trigonal Cd3Hg2Te6Zn (P3m1, trigonal), point defect In(Hg) (site 2 of 2), x_In = 25% / PBE (remark: doubtful) / total spin magnetic moment of the cell 0.198 μB / highest spin moment of any atom 0.049 μB
tetragonal Ba2S3 (I4_1md, tetragonal), point defect Y(Ba) (5-fold site), x_Y = 25% / PBEsol (remark: doubtful) / total spin magnetic moment of the cell 0.500 μB / highest spin moment of any atom 0.184 μB
GaAl3O6 (R3), Si substituting for Al (site 3 of 3), 16.7% Si / vdW-DF (remark: doubtful) / total spin magnetic moment of the cell 0.000 μB / highest spin moment of any atom 0.000 μB
ScGa3Al2N6 (Cm), neutral Ga vacancy (site 3 of 3), 36-atom cell / PBEsol (remark: doubtful: the moment doesn't fit the electron count, so bands are partly filled on this k-mesh) / total spin magnetic moment of the cell 2.017 μB / highest spin moment of any atom 0.432 μB
monoclinic NbO5Ta (P2/m, monoclinic), point defect N(O) (next to 2 Nb), on 1 of 20 sublattice sites / r2SCAN / total spin magnetic moment of the cell 1 μB / highest spin moment of any atom 0.536 μB
scheelite SrWO4 (I41/a), N substituting for O, 6.25% N / r2SCAN / total spin magnetic moment of the cell 1 μB / highest spin moment of any atom 0.532 μB
Cd5ZnSSe5 (P3m1), neutral Zn-on-Se antisite (site 2 of 5), 36-atom cell / LDA (remark: doubtful: the moment doesn't fit the electron count, so bands are partly filled on this k-mesh) / total spin magnetic moment of the cell 1.001 μB / highest spin moment of any atom 0.128 μB
triclinic Cd3HgSe5Zn (P1, triclinic), point defect Bi(Se) (site 4 of 6), on 1 of 20 sublattice sites / PBEsol (remark: doubtful) / total spin magnetic moment of the cell 0.308 μB / highest spin moment of any atom 0.037 μB
Na2SeO3 (P321), neutral Na vacancy (site 1 of 3), 36-atom cell / PBEsol / total spin magnetic moment of the cell 0.999 μB / highest spin moment of any atom 0.044 μB
BiSbSe2Te, Cl substituting for Se (next to 1 Bi and 2 Sb) in a sheet, 1 in 8 / PBE+D3 (remark: doubtful: the moment doesn't fit the electron count, so bands are partly filled on this k-mesh) / total spin magnetic moment of the cell 0.562 μB / highest spin moment of any atom 0.076 μB
inverse spinel Mg2SnO4 (Imma), Al substituting for Sn, 1 in 4 / r²SCAN+rVV10 / total spin magnetic moment of the cell 1 μB / highest spin moment of any atom 0.241 μB
hexagonal HfO4Si (P-6m2, hexagonal), point defect P(O) (next to 1 Si), on 1 of 24 sublattice sites / PBEsol / total spin magnetic moment of the cell 1 μB / highest spin moment of any atom 0.321 μB